DFT results

Formula, Case, Theory, Remark, Frenkel-Kontorova shear soliton energy [eV/nm], Tensile domain wall energy (Frenkel-Kontorova model) [eV/nm], Width of a tensile stacking boundary according to the Frenkel-Kontorova model [nm]
HfSe2 bilayer with antiparallel layers shifting laterally from AbC AcB to AbC BaC stacking order, "under a vertical pressure of 8 GPa, sites lettered from the bottom, anions in capitals", rev-vdW-DF2, not checked against measurements; sensitive to the choice of valence shells, 1.372, 2.146, 3.24
a parallel bilayer of BN sliding from Ab Bc to Ab Ca stacking, "at +4% biaxial strain, sites lettered from the bottom, anions in capitals", rev-vdW-DF2, not checked against measurements; sensitive to the choice of valence shells, 0.716, 1.076, 9.63